Compound, System, Method, Remark, Reaction enthalpy at 298 K [eV]
the reaction Ni(acac)2(g) + 3 SiH2I2(g) → NiSi(s) + 2 SiI3OC(CH3)(CHC(CH3)(O))(g) + 3 H2(g), acac: acetylacetonate, CCSD(T) with measured sublimation enthalpies and rev-vdW-DF2's formation energy of the solid, -, -2.44
reaction 5 MoCl4(g) + 32 SiHCl3(g) → Mo5Si3(s) + 29 SiCl4(g) + 16 H2(g), -, ωB97M(2) with measured sublimation enthalpies and rev-vdW-DF2's formation energy of the solid, the same calculation in ωB97M-V missed its lab check, -19.92